DFT results

r²SCAN+SOC run on LaHfGe3 in P63/mmc, neutral He interstitial, 30-atom cell, from the pure elements (remark: doubtful: it includes the strain energy of another functional's geometry) finished: formation enthalpy = 2.37 eV
DFT (PBEsol) run on CuTi2W in P4/mmm, no. 123, neutral titanium-on-copper antisite, 32-atom supercell, referenced to the pure elements finished: formation enthalpy = 0.55 eV
optB88-vdW run on SrMg2AuGa in I4mm, neutral Au-on-Ga antisite, 25-atom cell, from the pure elements (remark: doubtful: it includes the strain energy of another functional's geometry) finished: formation enthalpy = -0.89 eV
DFT (PBEsol) run on AsIn3P2 in Pm, no. 6, neutral indium-on-arsenic antisite (site 2 of 2), 24-atom supercell, referenced to the pure elements (remark: doubtful) finished: formation enthalpy = 1.98 eV
DFT (r2SCAN) run on HfO4Sn in P-42_1m, no. 113, neutral oxygen vacancy defect (next to 1 Hf and 2 Sn), 24-atom supercell, referenced to the pure elements finished: formation enthalpy = 4.82 eV
N12 run on O8P2SnSr in P-3, no. 147, neutral copper interstitial, 36-atom supercell, referenced to the pure elements finished: formation enthalpy = 3.04 eV
TM run on FeZn4Zr in F-43m, no. 216, neutral zirconium vacancy defect, 24-atom supercell, referenced to the pure elements (remark: doubtful: the cell isn't fully relaxed) finished: formation enthalpy = 2.65 eV
MS-B86bl run on Be4B in P4/nmm, neutral B-on-Be antisite (11-fold site), 40-atom cell, B-rich finished: formation enthalpy = 1.20 eV